DFT results

Formula & Space group & Case & Functional & Remark & Result \\
\hline
Na2TaNbO6 & Fm-3m & - & revTPSS & doubtful & harmonic mean of the directional hole effective masses 1.593 m_e \\
Al₂Ga₃InN₆ & P3m1, trigonal & - & GGA-PBEsol & - & harmonic mean of the directional hole effective masses 0.698 m_e \\
Tl2In2IClBr2 & P4mm & - & PW91 & - & harmonic mean of the directional hole effective masses 0.430 m_e \\
SnSiO4 & Pc & +3% uniaxial strain along [010] & r2SCAN meta-GGA & - & harmonic mean of the directional hole effective masses 4.991 m_e \\
K₂NbO₆Sb & Pmm2, orthorhombic & -3% biaxial strain in (100), no Poisson relaxation & r2SCAN meta-GGA & doubtful & harmonic mean of the directional hole effective masses 1.214 m_e \\
ordered In₀.₁₂₅Al₀.₈₇₅N & P3m1, trigonal & biaxial ε∥ = +1%, (10-10) plane & GGA-PBEsol & - & harmonic mean of the directional hole effective masses 0.774 m_e; E(ε) − E(0) 2.472 meV per atom; average in-plane normal stress (+ tensile, − compressive) 3.690 GPa \\
diberyllium carbide (Be₂C) & Fm-3m, cubic & under uniaxial strain of -2.25% in the [111] direction, other dimensions fixed & GGA-PBE & - & harmonic mean of the directional hole effective masses 0.297 m_e \\
BiKO₂ & R-3m, rhombohedral & - & GGA-PBEsol & - & harmonic mean of the directional hole effective masses 2.101 m_e \\
O₉Pb₃SnTi₂ & P4mm, tetragonal & - & LAK & doubtful: it relaxed to a cell whose proportions differ from the given one's by over 8% & harmonic mean of the directional hole effective masses 0.707 m_e \\
ordered Sb₂Se₁.₅Te₁.₅ & Pm, monoclinic & - & DFT-LDA & doubtful: the gap is so narrow that the bands may be inverted & harmonic mean of the directional hole effective masses 0.242 m_e \\
In3GaSe3S & P3m1 & -1.5% biaxial strain in the (0001) plane & PBE+D3 & - & harmonic mean of the directional hole effective masses 0.218 m_e \\
CaIPSr & Pmm2, orthorhombic & - & rSCAN & - & harmonic mean of the directional hole effective masses 0.956 m_e \\